We ran DFT-HSE06 on S on N's site in Si2ON2 (Cmc21) and found that its transition level above valence band (+1/-1) is 4.60 eV, its transition level below conduction band (+1/-1) is 1.98 eV, its transition level above valence band (-1/-2) is 5.61 eV, its transition level below conduction band (-1/-2) is 0.98 eV, its transition level above valence band (-2/-3) is 5.62 eV and its transition level below conduction band (-2/-3) is 0.97 eV.

When Ca2AlO3Br (P4/nmm) is calculated with r²SCAN+rVV10, the exfoliation energy is 17.6 meV/Å², the exfoliation energy is 17 meV/atom, the layer ionisation energy is 6.79 eV and the layer electron affinity is 2.21 eV.

We ran DD-RSH-CAM on Li on Ca's site in Ca2B6O11 (P21/c) (site 4e at 0.42 0.16 0.64) (remark: further charges may be stable) and found that its transition level above valence band (0/-1) is 2.59 eV and its transition level below conduction band (0/-1) is 7.36 eV.

When the (001) surface plane of triclinic CaFe2(P2O7)2 (P-1) (terminated by half a plane of CaFe over O) is calculated with r²SCAN+U, the moment within spheres of topmost atoms (Fe) is 3.82 μB.

We ran r²SCAN with HSE06 band edges on Si incorporated on the Sn sublattice (SiSn) in rutile SnO2 (P42/mnm) and found that its zero phonon line (electron capture at charge +1) is 2.11 eV, its relaxation energy (electron capture at charge +1) is 1.00 eV, its mean phonon energy (electron capture at charge +1) is 60 meV, its lower bound on the Huang Rhys factor (electron capture at charge +1) is 16.6, its classical barrier to nonradiative capture (electron capture at charge +1) is 0.31 eV and its emission peak if radiative (electron capture at charge +1) is 1.12 eV.

We ran DFT-r2SCAN on the (101) surface plane of tetragonal CeCo2Si2 (I4/mmm) (terminated by Si over Co) and found that its work function is 4.8 eV.

We ran DFT-r2SCAN on the (110) surface plane of monoclinic Li5NbO5 (C2/m) (terminated by half a plane of O over 2 Li) and found that its outer atoms move out from slab middle (O) is -0.03 Å.

We ran DFT-r2SCAN on the (001) surface plane of orthorhombic Pt2Ge3 (Pnma) (terminated by Ge over Ge and Ge) and found that its tensile surface stress averaged over directions is -1.7 N/m.

When P on Si's site next to Si on N's site in β-Si3N4 (P63/m) is calculated with PBE0 (remark: P_Si–Si_N(0) can rearrange into a lower defect; P_Si–Si_N(-1) can rearrange into a lower defect; P_Si–Si_N can rearrange into a lower defect), the transition level above valence band (0/-1) is 2.94 eV.

When C incorporated on the O sublattice (CO) in trigonal InSiO3 (P-31m) is calculated with r²SCAN with HSE06 band edges, the transition level above valence band (-1/-2) is 3.32 eV and the transition level below conduction band (-1/-2) is 1.03 eV.

When C incorporated on the O sublattice adjacent to Ga incorporated on the Zr sublattice (CO–GaZr) in monoclinic ZrO2 is calculated with PBE0 (remark: the host may rearrange around C_O–Ga_Zr(+5); C_O–Ga_Zr(+5) may not be converged), the transition level above valence band (+5/+3) is 2.58 eV.

We ran r²SCAN with HSE06 band edges on an In-on-S antisite defect (InS) in rhombohedral ScInS2 (R-3m) (defect formation energy minimized over growth conditions) (remark: further charges may be stable) and found that its formation energy with Fermi level at valence band top (charge -3) is 3.84 eV.